Simulation summary

formula & symmetry & case & functional & result & measured \\
\hline
Cs2NaBi & P63/mmc & - & r2SCAN & Hill-averaged shear modulus GH 6.57 GPa; Hill-averaged Young's modulus 16.34 GPa; single-crystal elastic constant C11 21.38 GPa; single-crystal elastic constant C12 7.48 GPa; single-crystal elastic constant C13 6.20 GPa & - \\
ScAuSn & Pnma & - & PBEsol & K0 97 GPa & - \\
RuNi5 & Amm2 & under biaxial strain of +1.2% in the (010) plane & PBEsol+DMFT & largest screened d-shell local moment in the paramagnetic phase 0.375 μ_B; highest instantaneous on-site magnetic moment of the d electrons 1.569 μ_B; mass enhancement factor 1.970 & - \\
Fe2Ga & P-3m1 & - & LDA & enthalpy of formation -0.14 eV per atom & - \\
zinc monoselenide & P-3m1 & - & LDA (VWN) & calculated VBM–CBM gap 1.23 eV & ZnSe (F-43m): band gap 2.8 eV (0 K) \\
C6H12N3OP & R3m & - & r2SCAN+D3(BJ) & effective mass of electrons 1.04 m₀ & - \\
Ru5Co2Ni & R-3m & - & MACE-MPA-0 (machine-learned potential) & K0 245 GPa & - \\
WAg3 & Pm-3m & - & SevenNet-0 (machine-learned potential) & atomic volume 17.6 Å³/atom & - \\